First-principles data

Within r2SCAN meta-GGA, a (101)-oriented beta-MoGe2 surface (film thickness 6.2 Å) is found to have a density of states within about 0.2 eV of the Fermi energy of 0.731 states/eV per atom.
Within DFT (PBEsol), a (11-20)-oriented MgAl7 surface in No. 166 (film thickness 4.3 Å) is found to have a density of states within about 0.2 eV of the Fermi energy of 0.466 states/eV per atom.
a (111)-oriented Rh surface (film thickness 8.8 Å) was studied in vdW-DF-C09, where its density of states within about 0.2 eV of the Fermi energy equals 1.623 states/eV per atom.
a (110)-oriented AuCdSb surface in No. 216 (film thickness 4.7 Å) was studied in DFT (PBE), where its density of states within about 0.2 eV of the Fermi energy equals 0.272 states/eV per atom.
Within DFT (PBE), a (110)-oriented TiTaAl2 surface in No. 47 (film thickness 6.9 Å) is found to have a density of states within about 0.2 eV of the Fermi energy of 1.031 states/eV per atom.
Within r2SCAN meta-GGA, a film with its surfaces parallel to the (001) planes of NiSi (approx. thickness 11 Å, Pd instead of the outermost Ni) is found to have a density of states within about 0.2 eV of the Fermi energy of 0.297 states/eV per atom.
Within DFT (PBE), BeTiCTe in R3m is found to have a density of states within about 0.2 eV of the Fermi energy of 0.643 states/eV per atom and an average electron speed at the Fermi level of 3.399 10⁵ m/s.
The (010) surface of Pt4InSb in C2/m (5.9 Å film) was studied in RPBE, where its density of states within about 0.2 eV of the Fermi energy equals 0.628 states/eV per atom.
Within DFT-LDA, a (001)-oriented PtCu4 surface in No. 71 (film thickness 19.7 Å) is found to have a density of states within about 0.2 eV of the Fermi energy of 0.387 states/eV per atom.
Within vdW-DF-cx, the (110) surface of RuNiAl2 in P4/mmm (6.4 Å film) is found to have a density of states within about 0.2 eV of the Fermi energy of 0.516 states/eV per atom.
The (110) surface of Ti2HgSn in Pmmm (4.8 Å film) was studied in revPBE, where its density of states within about 0.2 eV of the Fermi energy equals 1.247 states/eV per atom.
Within vdW-DF-C09, the (0001) surface of C40 NbSi2 in P6422 (11.0 Å film) is found to have a density of states within about 0.2 eV of the Fermi energy of 0.766 states/eV per atom.
Within DFT (PBE), a (111)-oriented fluorite-type AuGa2 surface (film thickness 3.5 Å) is found to have a density of states within about 0.2 eV of the Fermi energy of 0.355 states/eV per atom.
Within DFT-LDA, a film with its surfaces parallel to the (11-20) planes of HfSe (approximately 9 Å thick) is found to have a density of states within about 0.2 eV of the Fermi energy of 0.612 states/eV per atom.
Within DFT-LDA, a (100)-oriented α-ZrSi surface (film thickness 6.9 Å) is found to have a density of states within about 0.2 eV of the Fermi energy of 0.552 states/eV per atom.
a (10-10)-oriented Ti2NbAl3 surface in No. 164 (film thickness 11.7 Å) was studied in DFT (PBE), where its density of states within about 0.2 eV of the Fermi energy equals 0.833 states/eV per atom.
Within DFT (PBE), Ge in P63/mmc is found to have a density of states within about 0.2 eV of the Fermi energy of 0.463 states/eV per atom and an average electron speed at the Fermi level of 12.02 10⁵ m/s.
a (010)-oriented LaTiSi2 surface in No. 26 (film thickness 18.9 Å) was studied in DFT (PBE), where its density of states within about 0.2 eV of the Fermi energy equals 0.845 states/eV per atom.
Within DFT-LDA, a sheet of VSn2S3Se3 in Cm (1 layer) is found to have a density of states within about 0.2 eV of the Fermi energy of 0.327 states/eV per atom, a spin polarisation in the vicinity of the Fermi level of 28.85 % and a maximum spin magnetic moment on a single atom of 0.417 μB.
Within r2SCAN+rVV10, a freestanding sheet of α-TiBr3 (2-layer-thick film) is found to have a density of states within about 0.2 eV of the Fermi energy of 0.732 states/eV per atom, a spin polarisation in the vicinity of the Fermi level of 100 % and a maximum spin magnetic moment on a single atom of 0.892 μB.
Within DFT (PBE), a film with its surfaces parallel to the (111) planes of LuH2 (approx. thickness 14 Å, Br instead of the outermost H) is found to have a density of states within about 0.2 eV of the Fermi energy of 0.149 states/eV per atom.
Within rSCAN, the (001) surface of W3Ge2Si4 in C2/m (18.0 Å film) is found to have a density of states within about 0.2 eV of the Fermi energy of 0.354 states/eV per atom.
a (11-20)-oriented RuIr surface in No. 187 (film thickness 5.5 Å) was studied in DFT (PBE), where its density of states within about 0.2 eV of the Fermi energy equals 1.691 states/eV per atom.
Within rVV10, the (100) surface of TaSiAs in P4/nmm (7.0 Å film) is found to have a density of states within about 0.2 eV of the Fermi energy of 0.626 states/eV per atom.